At the SevenNet-l3i5 (machine-learned potential) level, C2NbSi(10-10) in P63mc (t_film = 11.0 Å) shows a surface energy of 1.6 J/m2.
At the DFT-LDA level, BiLiO3(11-20) in R-3c (t_film = 10.8 Å) (remark: doubtful: it includes the strain energy of another functional's geometry) shows a surface energy of 1.4 J/m2.
At the WC level, the (0001) surface of SrCd2P2 in P-3m1 (14.6 Å film) (remark: doubtful: it includes the strain energy of another functional's geometry) shows a surface energy of 0.5 J/m2.
At the DFT (PBE) level, the (100) surface of MgHg4Te5 in I-4m2 (9.2 Å film) (remark: doubtful: it includes the strain energy of another functional's geometry) shows a surface energy of 0.2 J/m2.
At the DFT (PBEsol) level, the (010) surface of PtPdSi2 in P21/m (5.3 Å film) shows a surface energy of 1.7 J/m2.
According to r2SCAN meta-GGA, alpha-B2Mo(10-11) (t_film = 4.1 Å) has a surface energy of 1.4 J/m2.
At the r2SCAN+rVV10 level, As2CaZn2(10-11) in P-3m1 (t_film = 9.7 Å) (remark: doubtful: it includes the strain energy of another functional's geometry) shows a surface energy of 1.0 J/m2.
At the DFT (PBE) level, the (100) surface of OsRuAl4 in C2/m (12.5 Å film) shows a surface energy of 1.8 J/m2.
According to MACE-MPA-0 (machine-learned potential), C2TaTi(110) in P4/mmm (t_film = 8.8 Å) has a surface energy of 2.0 J/m2.
When O2Si (amorphous) is measured, the mean surface energy is 0.27 J/m² (surface enthalpy). According to non-SCC DFTB (tight binding), rutile-type O2Si(100) (t_film = 14.7 Å) has a surface energy of 0.9 J/m2.
At the r2SCAN meta-GGA level, ordered W0.5Mo0.5O2(010) in Cmmm (t_film = 3.5 Å) (remark: doubtful: it includes the strain energy of another functional's geometry) shows a surface energy of 1.6 J/m2.
At the r2SCAN meta-GGA level, the (010) surface of In2AlP2As in Cm (10.3 Å film) shows a surface energy of 0.7 J/m2.
According to DFT (PBEsol), N3Ti2Zr(10-10) in P-3m1 (t_film = 10.7 Å) (remark: doubtful: it includes the strain energy of another functional's geometry) has a surface energy of 2.8 J/m2.
At the MACE-MPA-0 (machine-learned potential) level, a (110) slab of galena (PbS) in Fm-3m (t_film = 18.8 Å) shows a surface energy of 0.3 J/m2.
At the MACE-MPA-0 (machine-learned potential) level, AsB3N2(100) in Imm2 (t_film = 7.1 Å) shows a surface energy of 0.1 J/m2.
According to DFT (PBE), ordered Hf0.8Zr0.2N(010) in Immm (t_film = 9.1 Å) has a surface energy of 1.5 J/m2.